- 3C-SiC, under biaxial strain of +3% in the (001) plane: SCAN energy difference ΔE with respect to the unstrained lattice 24.82 meV atom⁻¹, mean in-plane normal stress in the tension-positive convention 12.48 GPa